Simulation summary

compound, case, method, remark, absolute IR intensity A per cell (E-field perpendicular to the surface) [km/mol]
OH-terminated amorphous SiO2 (4.1 OH nm⁻²), "band of the C-C stretch of CH bonded to two C and Hf (one mode per cell) at the reacting site before the step O-H* + (O)2Hf(C5H5)(NMe2)* → (O)3Hf(C5H5)* + HNMe2 (earlier: HfCp(NMe2)3 binds at O-H and loses NMe2 as HNMe2, then the grafted group loses NMe2 as HNMe2 to another O-H), computational cell 1.5 nm² in area", rev-vdW-DF2, "not checked against measurements; one small patch, and a learned potential made the glass", 0.0
fully OH-passivated Si(111) (one group on each first-layer atom), "band of the torsion of OH bonded to Si (mixed with the motion of the slab's own bonds; 5 modes per cell) at the reacting site before the step O-H* + HfCl4 → O-HfCl3* + HCl, computational cell 1.2 nm² in area", PBEsol, "not checked against measurements; an idealized termination; less sure, as it couples to atoms that were held", 0.0
β-Si3N4(0001) with 6.0 NH2 and 6.0 NH per nm², "band of the bend of NH bonded to two Si (2 modes per cell) at the reacting site before the step Mo(CO)6 → Mo(CO)5* + CO, 1.5 nm² cell", rev-vdW-DF2, not checked against measurements, 23
clean Ru(0001) surface, "band of the C-C stretch of CH bonded to two C and Co (mixed with the bend of CH bonded to two C and Co; the higher in wavenumber of 2 such; 2 modes per cell) at the reacting site after the step CoCp(CO)2 → Co(C5H5)(CO)* + CO*, computational cell 1.0 nm² in area", PBEsol, not checked against measurements; the product may have lower forms, 0.0